Simulation summary

We ran SevenNet-l3i5 (machine-learned potential) on La2Lu2SiGeO (space group P4/mmm) (2 + 2 superlattice) and found that its Hill shear modulus is 33.18 GPa, its Young's modulus E in the Hill approximation is 89.09 GPa, its polycrystalline Poisson's ratio ν (Hill average) is 0.342, its longitudinal wave velocity of the polycrystalline aggregate is 4.266 km s⁻¹, its polycrystalline transverse sound velocity is 2.088 km s⁻¹ and its elastic-constant Debye temperature T_D is 244.8 K. We ran PET-OMat-S (machine-learned potential) on Hf4Au2AlIn (space group P4/nmm) (2 + 2 superlattice) and found that its Hill shear modulus is 34.78 GPa, its Young's modulus E in the Hill approximation is 94.79 GPa, its polycrystalline Poisson's ratio ν (Hill average) is 0.363, its longitudinal wave velocity of the polycrystalline aggregate is 3.493 km s⁻¹, its polycrystalline transverse sound velocity is 1.622 km s⁻¹ and its elastic-constant Debye temperature T_D is 201.6 K. We ran MACE-MPA-0 (machine-learned potential) on Mg2Ag3Hg (space group P-3m1) and found that its Hill shear modulus is 12.39 GPa, its Young's modulus E in the Hill approximation is 34.89 GPa, its second-order elastic constant C11 is 104.0 GPa, its second-order elastic constant C12 is 50.05 GPa, its second-order elastic constant C13 is 36.81 GPa and its second-order elastic constant C33 is 114.6 GPa. We ran PET-OMat-S (machine-learned potential) on Hf2CoIrNi2Si6 (space group R3m) (1 + 1 superlattice) and found that its Hill shear modulus is 43.13 GPa, its Young's modulus E in the Hill approximation is 118.4 GPa, its second-order elastic constant C11 is 231.5 GPa, its second-order elastic constant C12 is 109.4 GPa, its second-order elastic constant C13 is 116.7 GPa and its second-order elastic constant C33 is 243.2 GPa. We ran PET-MAD-S 1.6 (machine-learned potential) on YZn2AlGa (space group P4/nmm) (1 + 1 superlattice) and found that its Hill shear modulus is 49.72 GPa, its Young's modulus E in the Hill approximation is 124.5 GPa, its second-order elastic constant C11 is 146.3 GPa, its second-order elastic constant C12 is 45.61 GPa, its second-order elastic constant C13 is 56.74 GPa and its second-order elastic constant C33 is 142.3 GPa. We ran SevenNet-l3i5 (machine-learned potential) on HfTiSe3 (space group P2_1/m) and found that its Hill shear modulus is 28.30 GPa, its Young's modulus E in the Hill approximation is 71.73 GPa, its maximum zone-centre vibrational frequency of the computational cell is 282.1 cm⁻¹, its polycrystalline Poisson's ratio ν (Hill average) is 0.268, its longitudinal wave velocity of the polycrystalline aggregate is 3.545 km s⁻¹ and its polycrystalline transverse sound velocity is 1.997 km s⁻¹. When ZrRu2SiGe (space group P4/mmm) (1 + 1 superlattice) is calculated with GGA-PBEsol, the Hill shear modulus is 69.54 GPa, the Young's modulus E in the Hill approximation is 186.3 GPa, the polycrystalline Poisson's ratio ν (Hill average) is 0.339, the longitudinal wave velocity of the polycrystalline aggregate is 5.878 km s⁻¹, the polycrystalline transverse sound velocity is 2.899 km s⁻¹ and the elastic-constant Debye temperature T_D is 386.0 K. We ran GGA-PBEsol on CsKBa2Sb2 (space group P-3m1) (1 + 1 superlattice) and found that its Hill shear modulus is 15.08 GPa, its Young's modulus E in the Hill approximation is 37.27 GPa, its maximum zone-centre vibrational frequency of the computational cell is 112.0 cm⁻¹, its polycrystalline Poisson's ratio ν (Hill average) is 0.235, its longitudinal wave velocity of the polycrystalline aggregate is 2.975 km s⁻¹ and its polycrystalline transverse sound velocity is 1.750 km s⁻¹. We ran PET-OMat-S (machine-learned potential) on HfTaW2Si2 (space group Fmm2) and found that its Hill shear modulus is 104.5 GPa, its Young's modulus E in the Hill approximation is 270.8 GPa, its polycrystalline Poisson's ratio ν (Hill average) is 0.295, its longitudinal wave velocity of the polycrystalline aggregate is 5.121 km s⁻¹, its polycrystalline transverse sound velocity is 2.760 km s⁻¹ and its elastic-constant Debye temperature T_D is 365.6 K. We ran SevenNet-0 (machine-learned potential) on Co2InS2 (space group I4/mmm) and found that its Hill shear modulus is 14.51 GPa, its Young's modulus E in the Hill approximation is 39.24 GPa, its second-order elastic constant C11 is 81.33 GPa, its second-order elastic constant C12 is 51.52 GPa, its second-order elastic constant C13 is 34.27 GPa and its second-order elastic constant C33 is 40.22 GPa. We ran SevenNet-0 (machine-learned potential) on RhIn2 (space group P4/mmm) and found that its Hill shear modulus is 18.02 GPa, its Young's modulus E in the Hill approximation is 50.69 GPa, its second-order elastic constant C11 is 132.3 GPa, its second-order elastic constant C12 is 60.67 GPa, its second-order elastic constant C13 is 77.05 GPa and its second-order elastic constant C33 is 120.7 GPa. When TaNbMo2C2 (space group P3m1) is calculated with PET-OMat-S (machine-learned potential), the Hill shear modulus is 109.4 GPa, the Young's modulus E in the Hill approximation is 285.1 GPa, the second-order elastic constant C11 is 423.4 GPa, the second-order elastic constant C12 is 126.7 GPa, the second-order elastic constant C13 is 165.2 GPa and the second-order elastic constant C33 is 407.0 GPa. We ran MACE-MPA-0 (machine-learned potential) on ZrTiPd4 (space group Cmmm) and found that its Hill shear modulus is 40.15 GPa, its Young's modulus E in the Hill approximation is 110.3 GPa, its maximum zone-centre vibrational frequency of the computational cell is 206.2 cm⁻¹, its polycrystalline Poisson's ratio ν (Hill average) is 0.374, its longitudinal wave velocity of the polycrystalline aggregate is 4.616 km s⁻¹ and its polycrystalline transverse sound velocity is 2.071 km s⁻¹. We ran SevenNet-l3i5 (machine-learned potential) on YLuLa6O2 (space group Pmma) (2 + 2 superlattice) and found that its Hill shear modulus is 16.17 GPa, its Young's modulus E in the Hill approximation is 44.07 GPa, its polycrystalline Poisson's ratio ν (Hill average) is 0.363, its longitudinal wave velocity of the polycrystalline aggregate is 3.338 km s⁻¹, its polycrystalline transverse sound velocity is 1.547 km s⁻¹ and its elastic-constant Debye temperature T_D is 171.3 K. When Sc4CoZnAlGa (space group R-3m) (2 + 2 superlattice) is calculated with SevenNet-0 (machine-learned potential), the Hill shear modulus is 19.57 GPa, the Young's modulus E in the Hill approximation is 54.15 GPa, the second-order elastic constant C11 is 107.7 GPa, the second-order elastic constant C12 is 64.35 GPa, the second-order elastic constant C13 is 59.12 GPa and the second-order elastic constant C33 is 118.0 GPa. We ran EAM (force field) on MoPt2Pd2 (space group C2/m) and found that its Hill shear modulus is 46.19 GPa, its Young's modulus E in the Hill approximation is 129.3 GPa, its maximum zone-centre vibrational frequency of the computational cell is 201.6 cm⁻¹, its polycrystalline Poisson's ratio ν (Hill average) is 0.400, its longitudinal wave velocity of the polycrystalline aggregate is 4.251 km s⁻¹ and its polycrystalline transverse sound velocity is 1.737 km s⁻¹. When Hg2Cd2S2TeSe (space group R3m) (1 + 1 superlattice) is calculated with Stillinger-Weber (force field), the Hill shear modulus is 23.50 GPa, the Young's modulus E in the Hill approximation is 61.55 GPa, the second-order elastic constant C11 is 85.72 GPa, the second-order elastic constant C12 is 37.77 GPa, the second-order elastic constant C13 is 35.98 GPa and the second-order elastic constant C33 is 93.83 GPa. We ran PET-MAD-S 1.6 (machine-learned potential) on Zn2Sn2Ge2P2BiAs (space group P1) (1 + 1 superlattice) and found that its Hill shear modulus is 25.53 GPa, its Young's modulus E in the Hill approximation is 66.06 GPa, its polycrystalline Poisson's ratio ν (Hill average) is 0.294, its longitudinal wave velocity of the polycrystalline aggregate is 3.783 km s⁻¹, its polycrystalline transverse sound velocity is 2.044 km s⁻¹ and its elastic-constant Debye temperature T_D is 237.6 K. When Hf4MnFeIr2 (space group P4/nmm) (2 + 2 superlattice) is calculated with SevenNet-0 (machine-learned potential), the Hill shear modulus is 15.03 GPa, the Young's modulus E in the Hill approximation is 43.82 GPa, the polycrystalline Poisson's ratio ν (Hill average) is 0.458, the longitudinal wave velocity of the polycrystalline aggregate is 3.574 km s⁻¹, the polycrystalline transverse sound velocity is 1.000 km s⁻¹ and the elastic-constant Debye temperature T_D is 132.9 K. We ran MACE-MPA-0 (machine-learned potential) on Zr4MnFe3 (space group P4/mmm) and found that its Hill shear modulus is 56.85 GPa, its Young's modulus E in the Hill approximation is 148.4 GPa, its second-order elastic constant C11 is 238.9 GPa, its second-order elastic constant C12 is 71.80 GPa, its second-order elastic constant C13 is 70.98 GPa and its second-order elastic constant C33 is 237.9 GPa. When Cu6SiGe (space group Pmm2) (1 + 1 superlattice) is calculated with PET-MAD-S 1.6 (machine-learned potential), the Hill shear modulus is 55.43 GPa, the Young's modulus E in the Hill approximation is 146.0 GPa, the maximum zone-centre vibrational frequency of the computational cell is 284.2 cm⁻¹, the polycrystalline Poisson's ratio ν (Hill average) is 0.317, the longitudinal wave velocity of the polycrystalline aggregate is 4.970 km s⁻¹ and the polycrystalline transverse sound velocity is 2.573 km s⁻¹. We ran r²SCAN on α-diplatinum silicide (remark: doubtful: differences from other cells or methods may come from unequal k-meshes, smearings or other settings) and found that its Hill shear modulus is 69.88 GPa, its Young's modulus E in the Hill approximation is 190.2 GPa, its second-order elastic constant C13 is 187.2 GPa and its second-order elastic constant C33 is 261.8 GPa. We ran MACE-MPA-0 (machine-learned potential) on Ti2Ru3Sb2 (space group R3m) and found that its Hill shear modulus is 88.03 GPa, its Young's modulus E in the Hill approximation is 232.7 GPa, its second-order elastic constant C11 is 346.5 GPa, its second-order elastic constant C12 is 151.1 GPa, its second-order elastic constant C13 is 158.0 GPa and its second-order elastic constant C33 is 327.8 GPa. When Ag2AsPSe2 (space group P2_1/m) (1 + 1 superlattice) is calculated with PET-MAD-S 1.6 (machine-learned potential), the Hill shear modulus is 9.36 GPa, the Young's modulus E in the Hill approximation is 26.28 GPa, the maximum zone-centre vibrational frequency of the computational cell is 396.2 cm⁻¹, the polycrystalline Poisson's ratio ν (Hill average) is 0.405, the longitudinal wave velocity of the polycrystalline aggregate is 3.266 km s⁻¹ and the polycrystalline transverse sound velocity is 1.308 km s⁻¹.